{"formula": "zinc-blende GaN", "sg": "F-43m", "xc": "DFT (PBE)", "computed electronic band gap [eV]": 1.54, "experiment": "band gap = 3.3 eV (cubic)"}